At the r²SCAN level, Ga₆Ni₅ (P4/mmm) shows a density ρ of 8.46 g cm⁻³, an energy relative to competing phases of 49 meV atom⁻¹, an E_coh of 4.03 eV atom⁻¹ and a total DOS at the Fermi energy of 0.37 per eV per atom.
According to r²SCAN, Ni₂ScSi (P6₃/mmc) has a density ρ of 5.81 g cm⁻³, an energy relative to competing phases of 40 meV atom⁻¹, an E_coh of 5.25 eV atom⁻¹ and a total DOS at the Fermi energy of 0.49 per eV per atom.